MoMnOsZn (space group F-43m)
functional: MACE-MPA-0 (machine-learned potential)
shear modulus (Hill average): 68.68 GPa
Young's modulus (Hill average): 185.9 GPa
elastic constant C11: 255.4 GPa
elastic constant C12: 189.2 GPa
elastic constant C44: 111.4 GPa
Poisson's ratio (Hill average): 0.353

orthorhombic BeSiAs2 (space group Amm2)
functional: r2SCAN
remark: doubtful: the gap is so narrow that the bands may be inverted
hole mass (harmonic mean over directions): 0.315 m_e

Nb15Sn (space group Pm-3m)
functional: OFR2
remark: doubtful: it includes the strain energy of another functional's geometry
formation energy: -0.03 eV/atom

rhombohedral LiH3N3C3Se3Cl (space group R3m), at 4 GPa
functional: HSE06+D3
calculated band gap: 1.62 eV

monoclinic C24H28N2O4 (space group C2/c), at 3 GPa
functional: optB88-vdW
hole mass (harmonic mean over directions): 2.091 m_e

orthorhombic Sc2MnCuGa4 (space group Amm2)
functional: PBEsol+SOC
density of states within about 0.2 eV of the Fermi level: 0.569 states/eV per atom
largest spin moment on one atom: 2.419 μB
largest orbital moment on one atom, in size: 0.027 μB

orthorhombic LaPt4Si (space group Cmmm)
functional: MACE-MPA-0 (machine-learned potential)
bulk modulus: 169 GPa

orthorhombic W4ReMo3Sn4 (space group Amm2), +0.75% biaxial strain in the (100) plane
functional: r2SCAN
density of states within about 0.4 eV of the Fermi level: 0.402 states/eV per atom
energy relative to the unstrained cell: 2.263 meV/atom
mean in-plane stress, positive in tension: 2.470 GPa